Computed values

GAM predicts that Ge substituting for As (Ge_As) in InGa3As2Sb2 (space group Cmm2, no. 35) (with 12.5% germanium) has a calculated energy of the lowest unoccupied state relative to the highest occupied state of 0.000 eV.

HISS+SOC predicts that a free-standing 2D crystal of CaTlI3 (space group P2_1/m, no. 11) (2-layer-thick film) has a calculated min. direct gap of 3.835 eV.